Calculated properties

Compound	Symmetry	Method	Remark	Result
RhPS	Pca21	r2SCAN	signs depend on the cell's orientation	electrooptic constant r33 -0.82 pm/V; electrooptic constant r23 0.35 pm/V; electrooptic constant r13 0.32 pm/V; electrooptic constant r51 0.27 pm/V; electrooptic constant r42 0.13 pm/V
AgAlP2Se6	C2	r²SCAN and r²SCAN+rVV10	signs depend on the cell's orientation	electrooptic constant r12 4.02 pm/V; electrooptic constant r61 4.01 pm/V; electrooptic constant r22 -3.72 pm/V; electrooptic constant r32 0.85 pm/V; electrooptic constant r43 0.32 pm/V; electrooptic constant r41 0.21 pm/V
AsOF	P21	r²SCAN and r²SCAN+rVV10	signs depend on the cell's orientation	electrooptic constant r52 1.05 pm/V; electrooptic constant r63 0.93 pm/V; electrooptic constant r12 0.91 pm/V; electrooptic constant r43 -0.72 pm/V; electrooptic constant r41 0.66 pm/V; electrooptic constant r22 -0.46 pm/V
PS3F	Pc	r²SCAN and r²SCAN+rVV10	signs depend on the cell's orientation	electrooptic constant r31 -0.73 pm/V; electrooptic constant r53 -0.62 pm/V; electrooptic constant r23 0.47 pm/V; electrooptic constant r13 -0.31 pm/V
NaGaCl4	P212121	r²SCAN and r²SCAN+rVV10	signs depend on the cell's orientation	electrooptic constant r41 -0.40 pm/V; electrooptic constant r63 0.37 pm/V; electrooptic constant r52 0.15 pm/V
Zn2SnSiAs4	I-4	r2SCAN	signs depend on the cell's orientation	electrooptic constant r41 2.90 pm/V; electrooptic constant r63 2.89 pm/V; electrooptic constant r51 0.62 pm/V; electrooptic constant r13 0.54 pm/V
Er3GaS6	Cmc21	r2SCAN	signs depend on the cell's orientation	electrooptic constant r33 2.54 pm/V; electrooptic constant r23 -1.69 pm/V; electrooptic constant r42 -1.33 pm/V; electrooptic constant r13 -0.89 pm/V; electrooptic constant r51 -0.83 pm/V
GeSiO4	I-4	r2SCAN	signs depend on the cell's orientation	electrooptic constant r63 -1.23 pm/V; electrooptic constant r41 -1.13 pm/V; electrooptic constant r51 0.99 pm/V; electrooptic constant r13 0.78 pm/V
KLaP4O12	P21	r2SCAN	signs depend on the cell's orientation	electrooptic constant r32 1.14 pm/V; electrooptic constant r43 0.98 pm/V; electrooptic constant r12 0.25 pm/V; electrooptic constant r22 0.24 pm/V; electrooptic constant r41 -0.08 pm/V; electrooptic constant r63 0.03 pm/V
CdZn2S3	Cc	r2SCAN	signs depend on the cell's orientation	electrooptic constant r33 -2.59 pm/V; electrooptic constant r21 -1.88 pm/V; electrooptic constant r11 1.87 pm/V; electrooptic constant r62 -1.84 pm/V; electrooptic constant r23 1.38 pm/V; electrooptic constant r13 1.34 pm/V
benitoite-type KCaP3O9	-	r2SCAN	signs depend on the cell's orientation	electrooptic constant r22 -0.27 pm/V
CuAl5Te8	C2	r²SCAN and r²SCAN+rVV10	signs depend on the cell's orientation	electrooptic constant r12 2.84 pm/V; electrooptic constant r61 2.75 pm/V; electrooptic constant r32 -2.68 pm/V; electrooptic constant r43 -2.61 pm/V; electrooptic constant r22 0.62 pm/V; electrooptic constant r52 0.02 pm/V